Calculated properties

B2GP-PLYP-D3(BJ)//ωB97X-D3(BJ) run on gas-phase dissociative ionization e⁻ + AlMe2(NEtMe) → AlMe2⁺ + NEtMe + 2 e⁻ (remark: not checked against measurements) finished: minimum energy thermochemically required for the reaction at 0 K = 10.15 eV
PBE0-D3(BJ)//ωB97X-D3(BJ) run on gas-phase dissociative ionization e⁻ + Hf(NMe2) → Hf + NMe2⁺ + 2 e⁻ (remark: not checked against measurements; an atom's spin-orbit lowering may be too small; a ground state's spin is unsure; the ion is taken intact, though it has a lower isomer) finished: minimum energy thermochemically required for the reaction at 0 K = 12.56 eV
B2GP-PLYP-D3(BJ)//ωB97X-D3(BJ) run on gas-phase dissociative ionization e⁻ + TaCl5(py) → TaCl4(py)⁺ + Cl + 2 e⁻, py: pyridine (remark: not checked against measurements) finished: minimum energy thermochemically required for the reaction at 0 K = 10.14 eV
ωB97M-V//ωB97X-D3(BJ) run on gas-phase dissociative electron attachment e⁻ + AsH2Et → AsHEt + H⁻ (remark: not checked against measurements) finished: minimum energy thermochemically required for the reaction at 0 K = 2.32 eV